At the HISS + one-dimensional multiphonon theory with HSE06 coupling level, C on Al's site in α-Al2O3 [R-3c] (net spin 0 μB at charge +1 and 1 μB at charge 0) (remark: other routes probably dominate; such values missed their lab check badly, and real capture can be far faster) shows a direct multiphonon capture cross-section at 300 K (electron capture at charge +1) of 1.6e-19 cm².

At the G₀W₀@r2SCAN + r2SCAN relaxation energies level, a substitutional Pt impurity at the Ga site in zinc-blende gallium(III) phosphide (remark: spin-orbit coupling matters here, and is left out; less sure for a partly filled d or f shell; a charge may not be stable; not converged with the cell's size; not checked against measurements) shows a transition level above valence band (-2/-3) of 2.33 eV.

According to r2SCAN+rVV10, w-Al$_{0.75}$Sc$_{0.25}$N:(Hf,C) with Hf substituting 4.17% of cations and C substituting 4.17% of anions (cell relaxed to zero stress, single Al$_{34}$Sc$_{12}$Hf$_2$C$_2$N$_{46}$ SQS, lowest-energy polarization inversion path found with no imposed uniformity, 48 f.u.) has a volume per cation site (at the transition state) of 23.04 Å³, a c/a ratio (at the transition state) of 1.507 and a calculated band gap (at the transition state) of 2.9 eV.

At the GGA-PBEsol level, the band of the bend of NH bonded to Hf and Si (mixed with the N-C stretch of CH3 bonded to N; 2 modes per cell) at the reacting site after the step N-H* + Hf(NEtMe)4 → N-Hf(NEtMe)3* + HNEtMe on dimerized Si(100)-(2×1) slab with one Si–NH$_2$ and one Si–H bond per dimer (all Si–NH$_2$ on the same side of the row) (supercell cross-section 1.2 nm²) (remark: not checked against measurements; the product may have lower forms) shows an infrared intensity (per cell, field normal to the surface) of 51 km/mol.

At the G0W0@ωB97X-D3(BJ)//ωB97X-D3(BJ) level, gaseous Rh(iPr-amd)(C2H4) (name: (N,N'-diisopropylacetamidinato)(ethylene)rhodium) (remark: not checked against measurements) shows a binding energy of occupied level 1 (counted from the highest, with levels of like energy grouped) of 6.8 eV, a binding energy of occupied level 2 (counted from the highest, with levels of like energy grouped) of 7.8 eV, a binding energy of occupied level 3 (counted from the highest, with levels of like energy grouped) of 7.9 eV, a binding energy of occupied level 4 (counted from the highest, with levels of like energy grouped) of 8.5 eV, a binding energy of occupied level 5 (counted from the highest, with levels of like energy grouped) of 9.6 eV and a binding energy of occupied level 6 (counted from the highest, with levels of like energy grouped) of 10.6 eV.

At the HSE06 on r2SCAN geometries level, an O atom (bonded to 1 Ga and 2 Zn; 3.33 Å from the defect) at interstitial H (charge +1; as a hydroxyl; nearest metals Ga at 2.3 Å, Ga at 2.5 Å, Ga at 2.5 Å, Ga at 2.7 Å and Zn at 2.8 Å) in amorphous gallium-zinc oxide (2:1 Ga:Zn) (remark: such values missed their lab check; a learned potential made the glass; includes a lasting rearrangement of the glass) shows a quadrupole coupling C_Q of ¹⁷O of 5.61 MHz.

At the PBEsol on HSE06 geometries level, W on Ge's site in rutile GeO2 [P42/mnm] (charge +1, spin 1/2, about D2h symmetry, nucleus: O with 3 Ge at 1.85 to 1.92 Å, 4.51 Å from the atom with the most spin, mean of 4 alike) shows an isotropic ¹⁷O hyperfine coupling a of -3.36 MHz, an axial ¹⁷O hyperfine coupling b (A∥ = a + 2b) of -0.66 MHz, a quadrupole coupling eQVzz/h of ¹⁷O of 7.66 MHz and a net spin on the atom (in its Voronoi cell) of 0.004 electrons.

According to r2SCAN + one-dimensional multiphonon theory with HSE06 coupling, a substitutional Os impurity at the Ti site in rutile titania [P4$_2$/mnm] (N↑ − N↓ equivalent to 2 μB at q = 0 and 1 μB at q = -1) (remark: depends on the cell's size; from an extrapolated curve; such values missed their lab check badly, and real capture can be far faster) has a direct multiphonon capture cross-section at 300 K (electron capture at charge 0) of 4.4e-17 cm².

At the HSE level, N replacing O near the interface between an Al$_2$SiO$_5$ overlayer and GaN(0001) (a-Al$_2$SiO$_5$/GaN(0001) (Ga face) interface 1, site in the a-Al$_2$SiO$_5$ 0.8 Å from the interface, 2 Al + 1 Ga neighbours) (remark: one site in one model; a metastable level; not converged with the cell's size; this method missed its lab check) shows a vertical level above valence band of GaN (charge +2 to +1) of 3.11 eV, a relaxation energy after the vertical transition (charge +2 to +1) of 1.37 eV, a vertical level above valence band of GaN (charge +1 to +2) of 0.31 eV, a relaxation energy after the vertical transition (charge +1 to +2) of 1.42 eV and a mass-weighted displacement ΔQ between the charge states (+2/+1) of 2.9 amu^½ Å.

According to HSE06 on r2SCAN+rVV10 geometries, antipolar Pbca-HfO$_2$ with 6.25% of the host cations replaced by calcium and 3.12% of the oxygen sites left vacant to compensate (coherent with the (111) plane of the polar phase at 0% biaxial strain, in its own most stable orientation, one SQS supercell (Hf$_{30}$Ca$_2$O$_{62}$)) (remark: not checked against measurements) has a highest filled level relative to the polar Pca21 film's (aligned at the anions) of -0.08 eV and a lowest empty level relative to the polar Pca21 film's (aligned at the anions) of 0.05 eV.

At the PBE0-D3(BJ)//ωB97X-D3(BJ) level, the gas-phase reaction WCl$_6$ + PH$_3$ → W(PH$_2$)Cl$_5$ + HCl (remark: the same calculation in ωB97M-V missed its lab check on transition metals' reaction enthalpies) shows a reaction enthalpy at 298 K of 50.0 kJ/mol.

According to LDA, an antiparallel heterobilayer of CdCl$_2$ on SnSe$_2$ undergoing interlayer sliding from AbC AcB to AbC BaC (stacking listed bottom to top, anions in uppercase, layers strained to a common in-plane lattice constant) (remark: not checked against measurements) has a lattice constant of 3.763 Å, a change in the electrostatic potential step (vacuum above minus below) of -7.3 mV, a switchable 2D polarization (half the magnitude of the change in the vertical dipole per area) of 0.032 pC/m, a sliding barrier (out of AbC AcB stacking) of 13.98 meV per unit cell, a sliding barrier per area (out of AbC AcB stacking) of 1.140 meV/Å² and a sliding barrier (out of AbC BaC stacking) of 12.14 meV per unit cell.

At the r²SCAN level, a perfect crystal of fluorite CoSi2 (0 K tensile loading normal to (111), laterally clamped and unsheared, slip excluded by the minimal cell, tension-positive convention) shows a normal stress (at 18% strain) of 28.9 GPa, a normal stress (at 21% strain) of 32.2 GPa, a normal stress (at 24% strain) of 34.8 GPa, a normal stress (at 27% strain) of 36.8 GPa, a normal stress (at 30% strain) of 38.2 GPa and a normal stress (at 33% strain) of 39.1 GPa.

At the GGA-PBEsol level, the band of the antisymmetric Si-C stretch of CH3 bonded to Si (mixed with the rock of CH3 bonded to Si; one mode per cell) at the reacting site after the step O-H* + SiMe3(NMe2) → O-SiMe3* + HNMe2 on hydroxylated bixbyite In2O3(111), with 3.4 bridging OH per nm² (1.8 nm² cell) (remark: not checked against measurements; the product may have lower forms; rough, from few k-points) shows an infrared intensity (per cell, summed over both in-plane directions) of 1.2 km/mol.

According to TASK on r2SCAN geometries, cubic SrTiO3 (Pm-3m) with Y on 6.25% of the Sr sites (1.0×10²¹ cm⁻³) (periodic array of neutral dopants, at the undoped r2SCAN lattice, no spin-orbit coupling) (remark: the same calculation in HSE06 missed its lab check; forms that distort the whole host were lower) has a calculated change in the band gap (undoped host with as many electrons in jellium) of 0.101 eV, an optical effective mass (undoped host with as many electrons in jellium) of 0.763 m_e and a unscreened plasma energy (undoped host with as many electrons in jellium) of 1.38 eV.

At the r2SCAN-D4//ωB97X-D3(BJ) level, the gas-phase ion-pair formation e⁻ + GaMe2(iPr-amd) → GaMe2⁺ + iPr-amd⁻ + e⁻ (iPr-amd: N,N'-diisopropylacetamidinato) (remark: not checked against measurements) shows a thermochemical threshold energy at 0 K of 8.30 eV.